{"compound": "Au5GaSb (gold gallium antimonide)", "space_group": "P4/mmm", "method": "MACE-MPA-0 (machine-learned potential)", "atomic volume [Å^3/atom]": 20}
{"compound": "TiZn2Si (titanium zinc silicide)", "space_group": "P4/mmm", "system": "(001)-plane biaxial strain: +1%", "method": "r²SCAN", "remark": "without LO-TO splitting", "maximum zone-center phonon frequency (no LO-TO splitting) [1/cm]": 323}
{"compound": "Ir3Ni3Ge2Si", "space_group": "P-62m", "method": "MACE-MPA-0 (machine-learned potential)", "lowest zone-center optical phonon frequency (negative if imaginary) [1/cm]": 73.93}
{"compound": "2-MnP4", "system": "(010)-plane biaxial strain: -1%", "method": "HSE06", "remark": "without LO-TO splitting", "maximum zone-center phonon frequency (no LO-TO splitting) [1/cm]": 573}
{"compound": "Ca4AsTe2Cl", "space_group": "I4/mmm", "method": "r²SCAN", "remark": "doubtful", "electron band mass [m₀]": 0.38}
{"compound": "Fr2Mn2BrCl5", "space_group": "Amm2", "system": "+2.4% uniaxial strain along [100], other dimensions held", "method": "GGA-PBEsol", "remark": "not the ground state; without LO-TO splitting", "maximum zone-center phonon frequency (no LO-TO splitting) [1/cm]": 263}
{"compound": "ZrTiSnSe6 (zirconium titanium tin selenide)", "space_group": "P3m1", "system": "[0001] axis strained uniaxially by +1%", "method": "r²SCAN+D3(BJ)", "E_strained − E_unstrained [meV/atom]": 0.244, "axial stress under uniaxial loading (tensile positive) [GPa]": 0.320}
{"compound": "BaSrBi2S5 (barium strontium bismuth sulfide)", "space_group": "Cm", "method": "PET-OMAD-S (machine-learned potential)", "atomic volume [Å^3/atom]": 29}